Simulation summary

| formula | system | theory | remark | isotropic H-1 hyperfine coupling of the atom with the most spin (charge state 0) [MHz] |
|---|---|---|---|---|
| extra hydrogen atom in an interstitial position near the boundary between SiO2 (amorphous) and MoS2 (monolayer) | d = 5.1 Å from interface 2 into a-SiO2, bonding: 1 O (q = +1), 1 Si (q = -1) | HSE06+D3(BJ) | one site in one model; this method missed its lab check | 1461.0 |
| H_i near the a-Al2O3/bixbyite In2O3(001) interface | d = 1.2 Å from interface 1 into a-Al2O3, bonding: 1 O (q = +1), 2 In (q = -1) | HSE06 | one site in one model; this method missed its lab check | 1035.3 |